First-principles data

Compound; System; Functional; Remark; Segregation energy from a substitutional site in bulk Mo (negative if bound) [eV]
In at the Mo Σ3 (111) symmetric tilt GB with [1-10] tilt axis (bcc); substituting on the most open Mo site, one solute atom per 0.69 nm²; r²SCAN; this method missed its lab check; -1.17